Computed values

ligand-exchange pathway from Al(C<sub>2</sub>H<sub>5</sub>)<sub>3</sub> + BH<sub>3</sub> to AlH(C<sub>2</sub>H<sub>5</sub>)<sub>2</sub> + BH<sub>2</sub>CH<sub>2</sub>CH<sub>3</sub> in the gas phase / collision theory for hard spheres 5 Å across (remark: not checked against measurements; no saddle was found, and the real rate may be far lower; the pair may be trapped as a complex) / upper-bound log₁₀[k<sub>∞</sub>(100 °C)/(cm³ molec⁻¹ s⁻¹)]: -9.2 / upper-bound log₁₀[k<sub>∞</sub>(200 °C)/(cm³ molec⁻¹ s⁻¹)]: -9.2 / upper-bound log₁₀[k<sub>∞</sub>(300 °C)/(cm³ molec⁻¹ s⁻¹)]: -9.1 / upper-bound log₁₀[k<sub>∞</sub>(400 °C)/(cm³ molec⁻¹ s⁻¹)]: -9.1
ligand-exchange pathway from AlF<sub>3</sub> + BH<sub>3</sub> to AlHF<sub>2</sub> + BH<sub>2</sub>F in the gas phase / collision-limit rate theory on PBE0-D3(BJ)//ωB97X-D3(BJ) (remark: not checked against measurements; no saddle was found, and the real rate may be far lower) / upper-bound log₁₀[k<sub>∞</sub>(100 °C)/(cm³ molec⁻¹ s⁻¹)]: -9.8 / upper-bound log₁₀[k<sub>∞</sub>(200 °C)/(cm³ molec⁻¹ s⁻¹)]: -9.6 / upper-bound log₁₀[k<sub>∞</sub>(300 °C)/(cm³ molec⁻¹ s⁻¹)]: -9.4 / upper-bound log₁₀[k<sub>∞</sub>(400 °C)/(cm³ molec⁻¹ s⁻¹)]: -9.3
ligand-exchange pathway from TaBr<sub>5</sub> + BH<sub>3</sub> to TaHBr<sub>4</sub> + BH<sub>2</sub>Br in the gas phase / collision-limit rate theory on r2SCAN-D4//ωB97X-D3(BJ) (remark: not checked against measurements; no saddle was found, and the real rate may be far lower) / upper-bound log₁₀[k<sub>∞</sub>(100 °C)/(cm³ molec⁻¹ s⁻¹)]: -11.6 / upper-bound log₁₀[k<sub>∞</sub>(200 °C)/(cm³ molec⁻¹ s⁻¹)]: -10.8 / upper-bound log₁₀[k<sub>∞</sub>(300 °C)/(cm³ molec⁻¹ s⁻¹)]: -10.3 / upper-bound log₁₀[k<sub>∞</sub>(400 °C)/(cm³ molec⁻¹ s⁻¹)]: -10.0
abstraction RuCl₂(CO)₃(g) + SiH₃(g) → RuCl(CO)₃(g) + SiH₃Cl(g) / collision theory for hard spheres 5 Å across (remark: not checked against measurements; no saddle was found, and the real rate may be far lower) / upper-bound log₁₀[k<sub>∞</sub>(100 °C)/(cm³ molec⁻¹ s⁻¹)]: -9.4 / upper-bound log₁₀[k<sub>∞</sub>(200 °C)/(cm³ molec⁻¹ s⁻¹)]: -9.3 / upper-bound log₁₀[k<sub>∞</sub>(300 °C)/(cm³ molec⁻¹ s⁻¹)]: -9.3 / upper-bound log₁₀[k<sub>∞</sub>(400 °C)/(cm³ molec⁻¹ s⁻¹)]: -9.2
ligand-exchange pathway from WCl<sub>5</sub> + AlH<sub>3</sub> to WHCl<sub>4</sub> + AlH<sub>2</sub>Cl in the gas phase / collision theory for hard spheres 5 Å across (remark: not checked against measurements; no saddle was found, and the real rate may be far lower; the pair may be trapped as a complex) / upper-bound log₁₀[k<sub>∞</sub>(100 °C)/(cm³ molec⁻¹ s⁻¹)]: -9.4 / upper-bound log₁₀[k<sub>∞</sub>(200 °C)/(cm³ molec⁻¹ s⁻¹)]: -9.3 / upper-bound log₁₀[k<sub>∞</sub>(300 °C)/(cm³ molec⁻¹ s⁻¹)]: -9.3 / upper-bound log₁₀[k<sub>∞</sub>(400 °C)/(cm³ molec⁻¹ s⁻¹)]: -9.2
ligand-exchange pathway from AlH(CH<sub>3</sub>)<sub>2</sub> + Zn(C<sub>2</sub>H<sub>5</sub>)<sub>2</sub> to Al(C<sub>2</sub>H<sub>5</sub>)(CH<sub>3</sub>)<sub>2</sub> + ZnH(C<sub>2</sub>H<sub>5</sub>) in the gas phase / collision-limit rate theory on ωB97M-V//ωB97X-D3(BJ) (remark: not checked against measurements; no saddle was found, and the real rate may be far lower) / upper-bound log₁₀[k<sub>∞</sub>(100 °C)/(cm³ molec⁻¹ s⁻¹)]: -9.5 / upper-bound log₁₀[k<sub>∞</sub>(200 °C)/(cm³ molec⁻¹ s⁻¹)]: -9.4 / upper-bound log₁₀[k<sub>∞</sub>(300 °C)/(cm³ molec⁻¹ s⁻¹)]: -9.4 / upper-bound log₁₀[k<sub>∞</sub>(400 °C)/(cm³ molec⁻¹ s⁻¹)]: -9.3
the gas-phase protolysis NiCl2 + N2H4 → Ni(NH2NH)Cl + HCl / collision-limit rate theory on CCSD(T)//ωB97X-D3(BJ) (remark: the same calculation in ωB97M-V missed its lab check on rates; no saddle was found, and the real rate may be far lower; a large T1 diagnostic; a ground state's spin is unsure; the pair may be trapped as a complex) / upper-bound log₁₀[k<sub>∞</sub>(100 °C)/(cm³ molec⁻¹ s⁻¹)]: -14.8 / upper-bound log₁₀[k<sub>∞</sub>(200 °C)/(cm³ molec⁻¹ s⁻¹)]: -13.5 / upper-bound log₁₀[k<sub>∞</sub>(300 °C)/(cm³ molec⁻¹ s⁻¹)]: -12.6 / upper-bound log₁₀[k<sub>∞</sub>(400 °C)/(cm³ molec⁻¹ s⁻¹)]: -11.9
the gas-phase insertion ZnCl2 + SiH2 → Zn(SiH2Cl)Cl / collision theory for hard spheres 5 Å across (remark: not checked against measurements; no saddle was found, and the real rate may be far lower; may be far slower at low pressure) / upper-bound log₁₀[k<sub>∞</sub>(100 °C)/(cm³ molec⁻¹ s⁻¹)]: -9.4 / upper-bound log₁₀[k<sub>∞</sub>(200 °C)/(cm³ molec⁻¹ s⁻¹)]: -9.3 / upper-bound log₁₀[k<sub>∞</sub>(300 °C)/(cm³ molec⁻¹ s⁻¹)]: -9.3 / upper-bound log₁₀[k<sub>∞</sub>(400 °C)/(cm³ molec⁻¹ s⁻¹)]: -9.2
gas-phase abstraction reaction of RhF<sub>6</sub> with SiH<sub>3</sub> to give RhF<sub>5</sub> and SiH<sub>3</sub>F / collision theory for hard spheres 5 Å across (remark: not checked against measurements; no saddle was found, and the real rate may be far lower) / upper-bound log₁₀[k<sub>∞</sub>(100 °C)/(cm³ molec⁻¹ s⁻¹)]: -9.4 / upper-bound log₁₀[k<sub>∞</sub>(200 °C)/(cm³ molec⁻¹ s⁻¹)]: -9.3 / upper-bound log₁₀[k<sub>∞</sub>(300 °C)/(cm³ molec⁻¹ s⁻¹)]: -9.3 / upper-bound log₁₀[k<sub>∞</sub>(400 °C)/(cm³ molec⁻¹ s⁻¹)]: -9.2
protonolysis reaction ScCl₃(g) + H₂O₂(g) → Sc(OOH)Cl₂(g) + HCl(g) / collision-limit rate theory on PW6B95-D3(BJ)//ωB97X-D3(BJ) (remark: the same calculation in ωB97M-V missed its lab check on rates; no saddle was found, and the real rate may be far lower) / upper-bound log₁₀[k<sub>∞</sub>(100 °C)/(cm³ molec⁻¹ s⁻¹)]: -9.4 / upper-bound log₁₀[k<sub>∞</sub>(200 °C)/(cm³ molec⁻¹ s⁻¹)]: -9.4 / upper-bound log₁₀[k<sub>∞</sub>(300 °C)/(cm³ molec⁻¹ s⁻¹)]: -9.3 / upper-bound log₁₀[k<sub>∞</sub>(400 °C)/(cm³ molec⁻¹ s⁻¹)]: -9.3
gas-phase reaction Rh(acac) + Si<sub>2</sub>H<sub>6</sub> → Rh(SiH<sub>3</sub>)<sub>2</sub>(acac), acac: acetylacetonate / collision theory for hard spheres 5 Å across (remark: not checked against measurements; no saddle was found, and the real rate may be far lower; needs a change of spin, so may be far slower; may be far slower at low pressure) / upper limit on log10 of the high-pressure limiting rate coefficient in cm³ molecule⁻¹ s⁻¹ for the triplet channel at 100 °C: -9.5 / upper limit on log10 of the high-pressure limiting rate coefficient in cm³ molecule⁻¹ s⁻¹ for the triplet channel at 200 °C: -9.4 / upper limit on log10 of the high-pressure limiting rate coefficient in cm³ molecule⁻¹ s⁻¹ for the triplet channel at 300 °C: -9.4 / upper limit on log10 of the high-pressure limiting rate coefficient in cm³ molecule⁻¹ s⁻¹ for the triplet channel at 400 °C: -9.4
the gas-phase protolysis CuCl + CH3OH → Cu(CH3O) + HCl / collision-limit rate theory on CCSD(T)//ωB97X-D3(BJ) (remark: the same calculation in ωB97M-V missed its lab check on rates; no saddle was found, and the real rate may be far lower; the pair may be trapped as a complex) / upper-bound log₁₀[k<sub>∞</sub>(100 °C)/(cm³ molec⁻¹ s⁻¹)]: -27.0 / upper-bound log₁₀[k<sub>∞</sub>(200 °C)/(cm³ molec⁻¹ s⁻¹)]: -23.3 / upper-bound log₁₀[k<sub>∞</sub>(300 °C)/(cm³ molec⁻¹ s⁻¹)]: -20.8 / upper-bound log₁₀[k<sub>∞</sub>(400 °C)/(cm³ molec⁻¹ s⁻¹)]: -19.0
the gas-phase abstraction ReCl5 + SiH3 → ReCl4 + SiH3Cl / collision theory for hard spheres 5 Å across (remark: not checked against measurements; no saddle was found, and the real rate may be far lower) / upper-bound log₁₀[k<sub>∞</sub>(100 °C)/(cm³ molec⁻¹ s⁻¹)]: -9.4 / upper-bound log₁₀[k<sub>∞</sub>(200 °C)/(cm³ molec⁻¹ s⁻¹)]: -9.3 / upper-bound log₁₀[k<sub>∞</sub>(300 °C)/(cm³ molec⁻¹ s⁻¹)]: -9.3 / upper-bound log₁₀[k<sub>∞</sub>(400 °C)/(cm³ molec⁻¹ s⁻¹)]: -9.3
ligand-exchange reaction Ni(tmeda)Cl<sub>2</sub>(g) + AlH(CH<sub>3</sub>)<sub>2</sub>(g) → NiH(tmeda)Cl(g) + Al(CH<sub>3</sub>)<sub>2</sub>Cl(g), tmeda: tetramethylethylenediamine / collision-limit rate theory on PBE0-D3(BJ)//ωB97X-D3(BJ) (remark: not checked against measurements; no saddle was found, and the real rate may be far lower; a ground state's spin is unsure) / upper-bound log₁₀[k<sub>∞</sub>(100 °C)/(cm³ molec⁻¹ s⁻¹)]: -9.6 / upper-bound log₁₀[k<sub>∞</sub>(200 °C)/(cm³ molec⁻¹ s⁻¹)]: -9.5 / upper-bound log₁₀[k<sub>∞</sub>(300 °C)/(cm³ molec⁻¹ s⁻¹)]: -9.5 / upper-bound log₁₀[k<sub>∞</sub>(400 °C)/(cm³ molec⁻¹ s⁻¹)]: -9.4
the gas-phase ligand exchange CuCl + Al(N(CH3)2)3 → Cu(N(CH3)2) + Al(N(CH3)2)2Cl / collision-limit rate theory on PW6B95-D3(BJ)//ωB97X-D3(BJ) (remark: not checked against measurements; no saddle was found, and the real rate may be far lower; the pair may be trapped as a complex) / upper-bound log₁₀[k<sub>∞</sub>(100 °C)/(cm³ molec⁻¹ s⁻¹)]: -17.0 / upper-bound log₁₀[k<sub>∞</sub>(200 °C)/(cm³ molec⁻¹ s⁻¹)]: -14.9 / upper-bound log₁₀[k<sub>∞</sub>(300 °C)/(cm³ molec⁻¹ s⁻¹)]: -13.6 / upper-bound log₁₀[k<sub>∞</sub>(400 °C)/(cm³ molec⁻¹ s⁻¹)]: -12.6
the gas-phase oxidative addition Ru(C6H6) + HCl → RuH(C6H6)Cl / collision theory for hard spheres 5 Å across (remark: not checked against measurements; no saddle was found, and the real rate may be far lower; needs a change of spin, so may be far slower; may be far slower at low pressure) / upper limit on log10 of the high-pressure limiting rate coefficient in cm³ molecule⁻¹ s⁻¹ for the triplet channel at 100 °C: -9.4 / upper limit on log10 of the high-pressure limiting rate coefficient in cm³ molecule⁻¹ s⁻¹ for the triplet channel at 200 °C: -9.3 / upper limit on log10 of the high-pressure limiting rate coefficient in cm³ molecule⁻¹ s⁻¹ for the triplet channel at 300 °C: -9.3 / upper limit on log10 of the high-pressure limiting rate coefficient in cm³ molecule⁻¹ s⁻¹ for the triplet channel at 400 °C: -9.3
oxidative addition reaction Ru(CO)<sub>4</sub> + HI → RuHI(CO)<sub>4</sub> in the gas phase / collision theory for hard spheres 5 Å across (remark: not checked against measurements; no saddle was found, and the real rate may be far lower; may be far slower at low pressure) / upper-bound log₁₀[k<sub>∞</sub>(100 °C)/(cm³ molec⁻¹ s⁻¹)]: -9.6 / upper-bound log₁₀[k<sub>∞</sub>(200 °C)/(cm³ molec⁻¹ s⁻¹)]: -9.6 / upper-bound log₁₀[k<sub>∞</sub>(300 °C)/(cm³ molec⁻¹ s⁻¹)]: -9.5 / upper-bound log₁₀[k<sub>∞</sub>(400 °C)/(cm³ molec⁻¹ s⁻¹)]: -9.5
insertion reaction TiF<sub>4</sub> + SiH<sub>2</sub> → Ti(SiH<sub>2</sub>F)F<sub>3</sub> in the gas phase / collision theory for hard spheres 5 Å across (remark: not checked against measurements; no saddle was found, and the real rate may be far lower; may be far slower at low pressure) / upper-bound log₁₀[k<sub>∞</sub>(100 °C)/(cm³ molec⁻¹ s⁻¹)]: -9.3 / upper-bound log₁₀[k<sub>∞</sub>(200 °C)/(cm³ molec⁻¹ s⁻¹)]: -9.3 / upper-bound log₁₀[k<sub>∞</sub>(300 °C)/(cm³ molec⁻¹ s⁻¹)]: -9.3 / upper-bound log₁₀[k<sub>∞</sub>(400 °C)/(cm³ molec⁻¹ s⁻¹)]: -9.2
exchange reaction TaF₅(g) + AlCl₃(g) → TaClF₄(g) + AlCl₂F(g) / collision-limit rate theory on CCSD(T)//ωB97X-D3(BJ) (remark: not checked against measurements; no saddle was found, and the real rate may be far lower; the pair may be trapped as a complex) / upper-bound log₁₀[k<sub>∞</sub>(100 °C)/(cm³ molec⁻¹ s⁻¹)]: -9.8 / upper-bound log₁₀[k<sub>∞</sub>(200 °C)/(cm³ molec⁻¹ s⁻¹)]: -9.7 / upper-bound log₁₀[k<sub>∞</sub>(300 °C)/(cm³ molec⁻¹ s⁻¹)]: -9.7 / upper-bound log₁₀[k<sub>∞</sub>(400 °C)/(cm³ molec⁻¹ s⁻¹)]: -9.6
ligand-exchange pathway from GaF<sub>3</sub> + AlI<sub>3</sub> to GaF<sub>2</sub>I + AlFI<sub>2</sub> in the gas phase / collision theory for hard spheres 5 Å across (remark: not checked against measurements; no saddle was found, and the real rate may be far lower; the pair may be trapped as a complex) / upper-bound log₁₀[k<sub>∞</sub>(100 °C)/(cm³ molec⁻¹ s⁻¹)]: -9.6 / upper-bound log₁₀[k<sub>∞</sub>(200 °C)/(cm³ molec⁻¹ s⁻¹)]: -9.6 / upper-bound log₁₀[k<sub>∞</sub>(300 °C)/(cm³ molec⁻¹ s⁻¹)]: -9.6 / upper-bound log₁₀[k<sub>∞</sub>(400 °C)/(cm³ molec⁻¹ s⁻¹)]: -9.5
ligand-exchange pathway from ScBr<sub>3</sub> + Zn(C<sub>2</sub>H<sub>5</sub>)<sub>2</sub> to Sc(C<sub>2</sub>H<sub>5</sub>)Br<sub>2</sub> + Zn(C<sub>2</sub>H<sub>5</sub>)Br in the gas phase / collision-limit rate theory on PW6B95-D3(BJ)//ωB97X-D3(BJ) (remark: not checked against measurements; no saddle was found, and the real rate may be far lower) / upper-bound log₁₀[k<sub>∞</sub>(100 °C)/(cm³ molec⁻¹ s⁻¹)]: -11.4 / upper-bound log₁₀[k<sub>∞</sub>(200 °C)/(cm³ molec⁻¹ s⁻¹)]: -10.9 / upper-bound log₁₀[k<sub>∞</sub>(300 °C)/(cm³ molec⁻¹ s⁻¹)]: -10.5 / upper-bound log₁₀[k<sub>∞</sub>(400 °C)/(cm³ molec⁻¹ s⁻¹)]: -10.3
gas-phase oxidative addition Ir(C2H4)(acac) + HCl → IrH(C2H4)(acac)Cl, acac: acetylacetonate / collision theory for hard spheres 5 Å across (remark: not checked against measurements; no saddle was found, and the real rate may be far lower; may be far slower at low pressure) / upper-bound log₁₀[k<sub>∞</sub>(100 °C)/(cm³ molec⁻¹ s⁻¹)]: -9.4 / upper-bound log₁₀[k<sub>∞</sub>(200 °C)/(cm³ molec⁻¹ s⁻¹)]: -9.4 / upper-bound log₁₀[k<sub>∞</sub>(300 °C)/(cm³ molec⁻¹ s⁻¹)]: -9.3 / upper-bound log₁₀[k<sub>∞</sub>(400 °C)/(cm³ molec⁻¹ s⁻¹)]: -9.3
ligand-exchange pathway from TaI<sub>5</sub> + Al(CH<sub>3</sub>)<sub>2</sub>Cl to TaClI<sub>4</sub> + Al(CH<sub>3</sub>)<sub>2</sub>I in the gas phase / collision-limit rate theory on CCSD(T)//ωB97X-D3(BJ) (remark: not checked against measurements; no saddle was found, and the real rate may be far lower) / upper-bound log₁₀[k<sub>∞</sub>(100 °C)/(cm³ molec⁻¹ s⁻¹)]: -9.9 / upper-bound log₁₀[k<sub>∞</sub>(200 °C)/(cm³ molec⁻¹ s⁻¹)]: -9.8 / upper-bound log₁₀[k<sub>∞</sub>(300 °C)/(cm³ molec⁻¹ s⁻¹)]: -9.7 / upper-bound log₁₀[k<sub>∞</sub>(400 °C)/(cm³ molec⁻¹ s⁻¹)]: -9.6
gas-phase oxidative addition Rh(MeCp) + H2 → RhH2(MeCp) / collision theory for hard spheres 5 Å across (remark: not checked against measurements; no saddle was found, and the real rate may be far lower; needs a change of spin, so may be far slower; may be far slower at low pressure) / upper bound on log10(k<sub>∞</sub>/cm³ molecule⁻¹ s⁻¹) on the singlet surface at 100 °C: -8.8 / upper bound on log10(k<sub>∞</sub>/cm³ molecule⁻¹ s⁻¹) on the singlet surface at 200 °C: -8.8 / upper bound on log10(k<sub>∞</sub>/cm³ molecule⁻¹ s⁻¹) on the singlet surface at 300 °C: -8.7 / upper bound on log10(k<sub>∞</sub>/cm³ molecule⁻¹ s⁻¹) on the singlet surface at 400 °C: -8.7
exchange reaction MoI₄(g) + AlCl₃(g) → MoClI₃(g) + AlCl₂I(g) / collision-limit rate theory on PBE0-D3(BJ)//ωB97X-D3(BJ) (remark: not checked against measurements; no saddle was found, and the real rate may be far lower) / upper-bound log₁₀[k<sub>∞</sub>(100 °C)/(cm³ molec⁻¹ s⁻¹)]: -11.0 / upper-bound log₁₀[k<sub>∞</sub>(200 °C)/(cm³ molec⁻¹ s⁻¹)]: -10.5 / upper-bound log₁₀[k<sub>∞</sub>(300 °C)/(cm³ molec⁻¹ s⁻¹)]: -10.1 / upper-bound log₁₀[k<sub>∞</sub>(400 °C)/(cm³ molec⁻¹ s⁻¹)]: -9.9
ligand-exchange pathway from TiCl<sub>4</sub> + AlH(CH<sub>3</sub>)<sub>2</sub> to TiHCl<sub>3</sub> + Al(CH<sub>3</sub>)<sub>2</sub>Cl in the gas phase / collision-limit rate theory on PBE0-D3(BJ)//ωB97X-D3(BJ) (remark: not checked against measurements; no saddle was found, and the real rate may be far lower) / upper-bound log₁₀[k<sub>∞</sub>(100 °C)/(cm³ molec⁻¹ s⁻¹)]: -9.6 / upper-bound log₁₀[k<sub>∞</sub>(200 °C)/(cm³ molec⁻¹ s⁻¹)]: -9.5 / upper-bound log₁₀[k<sub>∞</sub>(300 °C)/(cm³ molec⁻¹ s⁻¹)]: -9.5 / upper-bound log₁₀[k<sub>∞</sub>(400 °C)/(cm³ molec⁻¹ s⁻¹)]: -9.4
exchange reaction TiI₄(g) + Al(CH₃)₂Cl(g) → TiClI₃(g) + Al(CH₃)₂I(g) / collision-limit rate theory on PBE0-D3(BJ)//ωB97X-D3(BJ) (remark: not checked against measurements; no saddle was found, and the real rate may be far lower) / upper-bound log₁₀[k<sub>∞</sub>(100 °C)/(cm³ molec⁻¹ s⁻¹)]: -9.7 / upper-bound log₁₀[k<sub>∞</sub>(200 °C)/(cm³ molec⁻¹ s⁻¹)]: -9.7 / upper-bound log₁₀[k<sub>∞</sub>(300 °C)/(cm³ molec⁻¹ s⁻¹)]: -9.6 / upper-bound log₁₀[k<sub>∞</sub>(400 °C)/(cm³ molec⁻¹ s⁻¹)]: -9.6
insertion reaction ScCl<sub>3</sub> + SiF<sub>2</sub> → Sc(SiClF<sub>2</sub>)Cl<sub>2</sub> in the gas phase / collision-limit rate theory on PW6B95-D3(BJ)//ωB97X-D3(BJ) (remark: the same calculation in ωB97M-V missed its lab check on rates; no saddle was found, and the real rate may be far lower; one step's saddle wasn't found in DFT; may be far slower at low pressure; the bond is only partly broken in the product) / upper-bound log₁₀[k<sub>∞</sub>(100 °C)/(cm³ molec⁻¹ s⁻¹)]: -9.5 / upper-bound log₁₀[k<sub>∞</sub>(200 °C)/(cm³ molec⁻¹ s⁻¹)]: -9.4 / upper-bound log₁₀[k<sub>∞</sub>(300 °C)/(cm³ molec⁻¹ s⁻¹)]: -9.4 / upper-bound log₁₀[k<sub>∞</sub>(400 °C)/(cm³ molec⁻¹ s⁻¹)]: -9.4
the gas-phase abstraction Si(CH3)3(N(CH3)2) + OH → Si(CH3)3(N(CH2)(CH3)) + H2O / collision theory for hard spheres 5 Å across (remark: not checked against measurements; no saddle was found, and the real rate may be far lower) / upper-bound log₁₀[k<sub>∞</sub>(100 °C)/(cm³ molec⁻¹ s⁻¹)]: -9.2 / upper-bound log₁₀[k<sub>∞</sub>(200 °C)/(cm³ molec⁻¹ s⁻¹)]: -9.2 / upper-bound log₁₀[k<sub>∞</sub>(300 °C)/(cm³ molec⁻¹ s⁻¹)]: -9.1 / upper-bound log₁₀[k<sub>∞</sub>(400 °C)/(cm³ molec⁻¹ s⁻¹)]: -9.1
the gas-phase oxidative addition CoCp(CO) + SiH4 → CoH(SiH3)Cp(CO) / collision-limit rate theory on ωB97M-V//ωB97X-D3(BJ) (remark: this method missed its lab check on rates; no saddle was found, and the real rate may be far lower; needs a change of spin, so may be far slower; may be far slower at low pressure) / upper bound on log10(k<sub>∞</sub>/cm³ molecule⁻¹ s⁻¹) on the singlet surface at 100 °C: -9.4 / upper bound on log10(k<sub>∞</sub>/cm³ molecule⁻¹ s⁻¹) on the singlet surface at 200 °C: -9.3 / upper bound on log10(k<sub>∞</sub>/cm³ molecule⁻¹ s⁻¹) on the singlet surface at 300 °C: -9.4 / upper bound on log10(k<sub>∞</sub>/cm³ molecule⁻¹ s⁻¹) on the singlet surface at 400 °C: -9.7
the gas-phase ligand exchange NbCl5 + BH3 → NbHCl4 + BH2Cl / collision-limit rate theory on PBE0-D3(BJ)//ωB97X-D3(BJ) (remark: not checked against measurements; no saddle was found, and the real rate may be far lower) / upper-bound log₁₀[k<sub>∞</sub>(100 °C)/(cm³ molec⁻¹ s⁻¹)]: -9.2 / upper-bound log₁₀[k<sub>∞</sub>(200 °C)/(cm³ molec⁻¹ s⁻¹)]: -9.2 / upper-bound log₁₀[k<sub>∞</sub>(300 °C)/(cm³ molec⁻¹ s⁻¹)]: -9.1 / upper-bound log₁₀[k<sub>∞</sub>(400 °C)/(cm³ molec⁻¹ s⁻¹)]: -9.1
gas-phase reaction HfCl4 + SiH(OSiH3)3 → Hf(Si(OSiH3)3)Cl3 + HCl, second reactant: a molecular model of a hydride; surface modeled: silica / collision-limit rate theory on PW6B95-D3(BJ)//ωB97X-D3(BJ) (remark: not checked against measurements; no saddle was found, and the real rate may be far lower; the new group bends back onto the metal, which a surface may not allow; one step's saddle wasn't found in DFT) / upper-bound log₁₀[k<sub>∞</sub>(100 °C)/(cm³ molec⁻¹ s⁻¹)]: -39.9 / upper-bound log₁₀[k<sub>∞</sub>(200 °C)/(cm³ molec⁻¹ s⁻¹)]: -33.6 / upper-bound log₁₀[k<sub>∞</sub>(300 °C)/(cm³ molec⁻¹ s⁻¹)]: -29.6 / upper-bound log₁₀[k<sub>∞</sub>(400 °C)/(cm³ molec⁻¹ s⁻¹)]: -26.7